{"compound": "AlMoGe", "space_group": "P3_212", "method": "DFT (PBEsol)", "lowest optical phonon at the zone centre (negative if imaginary) [cm⁻¹]": 95.33}
{"compound": "BaCaCu", "space_group": "I4mm", "method": "DFT (PBEsol)", "elastic constant C13 [GPa]": 11.23, "elastic constant C33 [GPa]": 36.14, "elastic constant C44 [GPa]": 9.90, "Drude plasma energy (mean over directions) [eV]": 3.567, "Drude plasma energy (in the basal plane) [eV]": 3.611, "Drude plasma energy (along c) [eV]": 3.480}
{"compound": "ordered AlAs0.2Sb0.8", "space_group": "R3m", "system": "under 1.5 GPa pressure", "method": "HSE06 hybrid DFT", "calculated smallest direct gap [eV]": 1.132}
{"compound": "TeS", "space_group": "P1", "system": "-1% biaxial strain in the (001) plane", "method": "r2SCAN meta-GGA", "remark": "doubtful: it relaxed to a cell whose proportions differ from the given one's by over 8%", "energy relative to the unstrained cell [meV/atom]": 0.307, "mean in-plane stress, positive in tension [GPa]": -0.157}
{"compound": "ordered Ba0.5Sr0.5PdAs", "space_group": "P-3m1", "method": "HSE06 hybrid DFT", "density of states within about 0.2 eV of the Fermi level [states/eV per atom]": 0.465}
{"compound": "InCuPtTi", "space_group": "F-43m", "system": "lattice parameters set to TiNiCuIn values", "method": "LAK", "density of states within about 0.2 eV of the Fermi level [states/eV per atom]": 0.331, "mean Fermi velocity [10⁵ m/s]": 2.916}
{"compound": "MgTaPt2", "space_group": "P4/mmm", "method": "r2SCAN meta-GGA", "lowest optical phonon at the zone centre (negative if imaginary) [cm⁻¹]": 88.95}
{"compound": "Ni2MgCa2", "space_group": "Immm", "method": "DFT (PBEsol)", "density of states within about 0.2 eV of the Fermi level [states/eV per atom]": 0.489, "shear modulus (Hill average) [GPa]": 27.24, "Young's modulus (Hill average) [GPa]": 69.65, "Poisson's ratio (Hill average)": 0.278, "longitudinal speed of sound in a polycrystal [km/s]": 4.941, "transverse speed of sound in a polycrystal [km/s]": 2.738}
{"compound": "Zr3Te", "space_group": "P4/mmm", "method": "MACE-MPA-0 (machine-learned potential)", "formation energy [eV per atom]": 0.14}
{"compound": "brownmillerite-type Al2Ca2O5", "method": "DFT-LDA", "formation energy [eV per atom]": -3.47, "experimental value": "Al2Ca2O5 (phase not stated): formation enthalpy = -707 kcal/mol, or -3.41 eV/atom (298 K)"}
{"compound": "Al6AuCa", "space_group": "P4/mmm", "method": "DFT (PBEsol)", "volume [Å³ per atom]": 19.6}
{"compound": "PbCdTe2", "space_group": "R-3m", "method": "PET-OMAD-S (machine-learned potential)", "volume [Å³ per atom]": 29.9}
{"compound": "Cd3Pt4Al", "space_group": "I4/mmm", "method": "HSE06 hybrid DFT", "volume [Å³ per atom]": 16.4}
{"compound": "Ni3PdSi4", "space_group": "Amm2", "method": "DFT (PBEsol)", "volume [Å³ per atom]": 12.0}
{"compound": "Mo4NbSi", "space_group": "Amm2", "method": "HSE06 hybrid DFT", "calculated band gap [eV]": 0.00}
{"compound": "PtNiF6", "space_group": "R-3", "method": "optPBE-vdW", "remark": "doubtful: the cell and its end members may not have kept one structure", "energy of mixing from PtF3 and NiF3 in the R-3c structure [meV/atom]": -152.8}
{"compound": "SnAu4Mg", "space_group": "F-43m", "method": "DFT (PBEsol)", "Poisson's ratio (Hill average)": 0.405, "longitudinal speed of sound in a polycrystal [km/s]": 3.345, "transverse speed of sound in a polycrystal [km/s]": 1.338, "elastic Debye temperature [K]": 167.8}
{"compound": "CsCl-type KH", "space_group": "Pm-3m", "system": "+2.4% equibiaxial strain in (001), other strain components zero", "method": "r2SCAN+D4", "remark": "without LO-TO splitting", "highest zone-center phonon [cm⁻¹]": 414}
{"compound": "TlKRb2I4", "space_group": "P2/m", "system": "+2.4% strain applied along the [100] axis", "method": "DFT (PBEsol)", "volume [Å³ per atom]": 45.4}
{"compound": "SrLaAg2Sb2", "space_group": "P-3m1", "system": "on the lattice of SrLaPd2Sb2", "method": "r2SCAN meta-GGA", "lowest optical phonon at the zone centre (negative if imaginary) [cm⁻¹]": 54.25}
{"compound": "BaSe2S", "space_group": "Cc", "method": "r2SCAN meta-GGA", "remark": "doubtful: it relaxed to a cell whose proportions differ from the given one's by over 8%", "electron effective mass [electron masses]": 1.59}
{"compound": "Ta2WMoN4", "space_group": "P3m1", "method": "PET-OMAD-S (machine-learned potential)", "formation energy [eV per atom]": -0.85}
{"compound": "Cs2YbCl4", "space_group": "I4/mmm", "system": "at 1.5 GPa", "method": "HSE06+BSE", "remark": "doubtful: the pseudopotential, basis or grid may have caused an error", "binding energy of the lowest direct exciton [eV]": 1.079}
{"compound": "AuInO2", "space_group": "P6_3/mmc", "method": "HSE06 hybrid DFT", "calculated band gap [eV]": 1.09}
{"compound": "AlGa2N2P", "space_group": "P3m1", "method": "r2SCAN meta-GGA", "lattice constant a [Å]": 3.368, "lattice constant c [Å]": 16.74, "density [g/cm³]": 4.553, "mean distance to the nearest neighbour [Å]": 2.003}
{"compound": "HfGe2N4", "space_group": "I-42d", "method": "DFT (PBEsol)", "highest zone-centre vibration of the computed cell [cm⁻¹]": 796.8}
{"compound": "ordered Cd0.5Zn0.5S0.75Te0.25", "space_group": "R3m", "system": "-1% isotropic strain within the (0001) plane", "method": "HSE06 hybrid DFT", "calculated band gap [eV]": 0.44}
{"compound": "ordered MgS0.2Se0.2Te0.6", "space_group": "R3m", "method": "MACE-MPA-0 (machine-learned potential)", "formation energy [eV per atom]": -1.03}
{"compound": "CoPdNi2N", "space_group": "P4/mmm", "method": "vdW-DF-cx", "remark": "not the ground state; doubtful: it includes the strain energy of another functional's geometry", "formation energy [eV per atom]": -0.12}
{"compound": "Pb3GeSn2S2Se4", "space_group": "Amm2", "method": "r2SCAN meta-GGA", "remark": "doubtful: the gap is so narrow that the bands may be inverted", "electron effective mass [electron masses]": 0.68}
{"compound": "LiScSn2O6", "space_group": "R3", "system": "+1.2% uniaxial strain along [0001]", "method": "PET-OMat-S (machine-learned potential)", "volume [Å³ per atom]": 12.0}
{"compound": "RbCN", "space_group": "Pmmn", "method": "r2SCAN meta-GGA", "formation energy [eV per atom]": -0.42, "experimental value": "RbCN (Fm-3m): formation enthalpy = -117 kJ/mol (298.15 K)"}